Simulation summary

WC predicts that TaVC2 (1 1 0) [P4/mmm] (4.3 Å slab) (remark: doubtful: it includes the strain energy of another functional's geometry) has a specific surface energy of 1.86 J/m².

GGA-PBE gives the (1 0 0) facet of HfGeO4 (hafnium germanate) [Cmmm] (9.9 Å slab) a specific surface energy of 0.89 J/m².